formula  symmetry  functional  remark  result
K2NpSnCl8  P2/m  r2SCAN+rVV10  -  calculated E_g 0.9 eV
CsRuS2  C2/m  r2SCAN+rVV10 shifted to the HSE06 gap  -  direct-transition absorption coefficient α(589 nm) 15 per μm
UNiSi  Pnma  DFT-r2SCAN  -  mean atomic volume 17 Å³/atom
As0.1Te0.28Se0.62 glass  -  DFT-r2SCAN  -  static relative permittivity 12.563
Gd4Au2O9  Pbcn  DFT-r2SCAN  -  V_zz at the Au nucleus 9.57 ×10²¹ V/m²; η of the EFG at Au 0.34; magnitude of the Au quadrupole coupling constant 127 MHz; highest pure quadrupole resonance frequency of gold 64.5 MHz
Ba4SrSn3O12  Im-3m  DFT-HSE06  -  calculated E_g 0.2 eV
BaCaNiGa  R3m  r2SCAN+rVV10  -  V_zz at the Ga nucleus 8.08 ×10²¹ V/m²; η of the EFG at Ga 0.29; magnitude of the Ga quadrupole coupling constant 33.4 MHz; highest pure quadrupole resonance frequency of gallium 16.9 MHz
Sb0.22Se0.242S0.538 glass  -  DFT-HSE06  a learned potential made the glass; the network and its density may be an artifact of the potential  calculated bandgap without tail states 2.294 eV
RhPt3Sb4  P2/m  DFT-r2SCAN  -  lowest bulk plasmon energy 17.48 eV
VRhSb  F-43m  r2SCAN + spin-orbit coupling  -  magnetocrystalline anisotropy energy per unit volume -0.28 MJ/m³; magnetocrystalline anisotropy energy -0.098 meV per magnetic atom
FeNi7Pd2  P2/m  r2SCAN + spin-orbit coupling  -  magnetocrystalline anisotropy energy per unit volume 0.73 MJ/m³; magnetocrystalline anisotropy energy 0.067 meV per magnetic atom; anisotropy field B_a 2.1 T; magnetic hardness parameter 1.10; BH_max limit 150 kJ/m³
FeNiPd4  Cmmm  r2SCAN + spin-orbit coupling  -  magnetocrystalline anisotropy energy per unit volume 0.0097 MJ/m³; magnetocrystalline anisotropy energy 0.0025 meV per magnetic atom